Computed values

crystal, functional, zero-phonon line [eV], Stark dipole Δμz [D]
"3C-SiC:NV⁻ at an applied strain of (+0.75, +0.75, +2)%", "VASP (PBE, k-mesh)", 0.9016, -0.367